Within r2SCAN+rVV10, a supported Sb_4 cluster on bare ZrN(100) (energetically preferred flat adsorption geometry) is found to have a shortest Sb-Sb bond length in the cluster of 2.84 Å, a shortest distance to a surface Zr atom of 3.12 Å, a net Bader charge of the cluster of -1.71 e, a total Hirshfeld spin moment of the cluster of 0.0 μ_B and an adhesion energy relative to the free cluster frozen in its supported geometry (positive = bound) of 6.48 eV.

Within r2SCAN+rVV10, Sb_4 on α-Al2O3(0001) with 15.3 μ-OH per nm² (hydroxylated surface) (energetically preferred flat adsorption geometry) (remark: the flat form isn't level) is found to have a shortest Sb-Sb bond length in the cluster of 2.77 Å, a shortest distance to a surface O atom of 2.89 Å, a net Bader charge of the cluster of 0.05 e, a total Hirshfeld spin moment of the cluster of 0.1 μ_B and an adhesion energy relative to the free cluster frozen in its supported geometry (positive = bound) of 0.77 eV.

Within r2SCAN+rVV10, a 4-atom Sb cluster on bare β-Si3N4(0001) (lowest flat-lying form) (remark: the surface is metastable, as it has a lower form; the flat form isn't level) is found to have a shortest Sb-Sb bond length in the cluster of 2.75 Å, a shortest distance to a surface N atom of 2.10 Å, a net Bader charge of the cluster of 1.53 e, a total Hirshfeld spin moment of the cluster of 0.0 μ_B and an adhesion energy relative to the free cluster frozen in its supported geometry (positive = bound) of 8.51 eV.